Computed values

| formula | symmetry | case | method | result |
|---|---|---|---|---|
| sulvanite-type Cu₃NbTe₄ | - | - | r2SCANh | computed direct band gap 2.09 eV; bandgap calculated with spin–orbit coupling (SOC) 1.54 eV; theoretical density 6.19 g/cm3; energy relative to competing phases -105 meV atom⁻¹ |
| Li₇Mn₄As₆ | Pmm2 | - | DFT (r2SCAN) | formation enthalpy -0.60 eV/atom |
| In₆SnO₇(OH)₇ | P1 | - | DFT (r2SCAN) | theoretical density 6.05 g/cm3; energy relative to competing phases 32 meV atom⁻¹; energy of cohesion 4.16 eV/atom |
| Ti₇Si₄N₁₃ | R3̄m | - | r2SCAN, for the best-conducting or the mean polarisation | lowest plasmon energy ħω_p (highest-conductivity or averaged polarization) 1.87 eV |
| CsHgP | Cmcm | - | r2SCAN+rVV10 | shear modulus of elasticity 7 GPa; E 20 GPa |
| Pd₅Cd₂In₂(112) slab | I4/mmm | - | DFT (r2SCAN) | WF 4.49 eV |
| Ba₂PtTiO₆ | Fm3̄m | - | r2SCAN+U | formation enthalpy -2.60 eV/atom |
| Nb₃V₃O₈ | P1̄ | - | r2SCAN+U | shear modulus of elasticity 114 GPa; E 279 GPa |
| Sc₃RuC₄ | C2/m | spin-orbit: if heavy | phonons alone in r2SCAN, at 300 K | intrinsic (phonon-limited) resistivity ρ at 300 K 46.06 μΩ·cm; electron MFP at 300 K 8.5 nm |
| Ir4Pt | R-3m | - | DFT (r2SCAN) | total magnetic moment per atom 0.00 Bohr magnetons per atom |
| Zn₂Be₃Si₅N₁₀ | Pna2₁ | - | hybrid DFT (HSE06) | atomic volume 9.1 Å^3/atom |
| HgCd3Se4 | P-43m | - | r2SCAN+rVV10 | shear modulus of elasticity 14 GPa; E 38 GPa |